Computed values

1. NbO-type WN: r2SCAN rms displacement along one axis at 298 K (W) 0.050 Å, rms displacement along one axis at 298 K (N) 0.056 Å
2. CoFeAs [No. 189]: r2SCAN rms displacement along one axis at 298 K (Fe) 0.088 Å, rms displacement along one axis at 298 K (Co) 0.073 Å, rms displacement along one axis at 298 K (As) 0.072 Å